Calculated properties

According to r2SCAN meta-GGA, tetragonal Ga7Pt2Si in P-4m2 has a volumetric mass density of 8.54 g/cm^3, a cohesive energy of 3.86 eV/atom and a N(EF) of 0.355 per eV per atom.

At the r2SCAN, of the electrons alone, at long wavelengths level, Al2MgSe4 spinel shows a birefringence Δn of 0.000 and an index of refraction (n) of 2.461.

At the r2SCAN meta-GGA level, trigonal Al2YSi2 in P-3m1 shows a r2SCAN electron-phonon resistivity at 300 K in the lowest-resistivity direction of 10.48 μΩ-cm, a ratio of the largest to the smallest principal resistivity calculated with r2SCAN of 10.88, a phonon contribution to the resistivity at 77 K (Ziman formula, r2SCAN meta-GGA) of 1.90 μΩ-cm, a phonon-limited TCR at 300 K of 0.389 % per K, a τ_Drude (300 K, r2SCAN) of 14.6 fs and a plasma energy ħω_p (r2SCAN) of 4.73 eV.

At the r2SCAN meta-GGA level, hexagonal KB4N4 in P-6m2 shows a volume of 19.7 Å³ per atom.

According to r2SCAN meta-GGA, orthorhombic RuUGe in Pnma (no spin) has a volume of 18.7 Å³ per atom.

At the r2SCAN+rVV10 level, L12 InLa3 (remark: the magnetic order is undecided) shows a total magnetic moment per atom of 0.17 Bohr magnetons per atom.

According to GGA-PBEsol, Ti2O3 in P-4m2 has a total magnetic moment per atom of 0.00 Bohr magnetons per atom.

According to HSE06 hybrid DFT, orthorhombic SnSr2Se3 in Imm2 has a calculated minimum direct energy gap of 2.33 eV and a calculated E_gap with SO coupling of 2.25 eV.

According to r2SCAN+rVV10, tetragonal Cd2Au2Cs in I4/mmm has a spin polarization of the current (negative for minority spin) of 0.0 %, an rms Fermi velocity of 8.45 10⁵ m/s, a lowest Drude plasma frequency in any crystal direction of 4.58 eV, a ρλ of 19.7 10⁻¹⁶ Ω m², a (ρλ)_min (best transport axis) of 19.2 10⁻¹⁶ Ω m² and a resistivity × electron MFP, worst axis of 20.8 10⁻¹⁶ Ω m².

According to the static χ⁽²⁾, static, by perturbation theory, LiZnNbO4 in P4122 has a largest static nonlinear optical coefficient d for parallel polarisations of 0.00 pm/V and a static Kurtz–Perry effective NLO coefficient dKP of 0.00 pm/V.

According to r2SCAN meta-GGA, orthorhombic Cu3NiY4Si4 in Pmm2 has a width of the photon-energy interval showing hyperbolic behaviour of 0.00 eV, a CIELAB chroma of 27, a lightness index L* of 76, an a* (redness/greenness) of 3, a CIELAB yellow-blue coordinate b* of 27 and a minimum plasma energy over polarizations of 3.28 eV.

At the r2SCAN meta-GGA level, rhombohedral BiKF6 in R-3 shows an enthalpy of formation of -2.37 eV/atom.

According to r2SCAN meta-GGA, tetragonal Be3Pd2Os2 in I4/mmm has a volumetric mass density of 12.83 g/cm^3, a cohesive energy of 5.50 eV/atom and a N(EF) of 0.35 per eV per atom.

At the r2SCAN, of the electrons alone, at long wavelengths level, cubic V3Al2K3O12 in Ia-3d shows an index of refraction (n) of 1.880 and a birefringence Δn of 0.000.

According to r2SCAN meta-GGA, B20 GaPt has a width of the photon-energy interval showing hyperbolic behaviour of 0.00 eV, a CIELAB chroma of 7, a lightness index L* of 77, an a* (redness/greenness) of -7, a CIELAB yellow-blue coordinate b* of 0.00 and a minimum plasma energy over polarizations of 3.30 eV.

According to evGW0 from r2SCAN, double perovskite NbInBa2O6 has a minimum direct band gap (evGW0) of 5.82 eV.

At the evGW0 from r2SCAN level, orthorhombic TaTiInO6 in Pna2_1 shows a minimum direct band gap (evGW0) of 5.86 eV.

At the r2SCAN meta-GGA level, hexagonal KPbCO3F in P-6m2 shows an electronic part of the relative permittivity at the r²SCAN level of 2.97.

At the HSE06 hybrid DFT level, rhombohedral RaGeB2O6 in R-3 shows a calculated minimum direct energy gap of 6.00 eV.

At the r2SCAN with independent particles and r2SCAN's gap level, Ca2RhH5 in I4mm shows an ε∞ (IPA) of 7.12 and a spread in the absorption edge across light polarizations of 0.14 eV.

According to GGA-PBEsol, orthorhombic NbBC in Cmcm has a volumetric mass density of 6.90 g/cm^3 and a N(EF) of 0.24 per eV per atom.

According to r2SCAN+rVV10, Pd2InSe3 in P-3m1 has a volumetric mass density of 7.55 g/cm^3, a formation energy with respect to competing phases of 38 meV atom⁻¹, a cohesive energy of 3.73 eV/atom and a N(EF) of 0.39 per eV per atom.

At the r2SCAN+rVV10 level, CrSeCl in F-43m shows an enthalpy of formation of -1.17 eV/atom.

According to r2SCAN meta-GGA, WMo2Se4S2 in Amm2 has a volume of 23.2 Å³ per atom.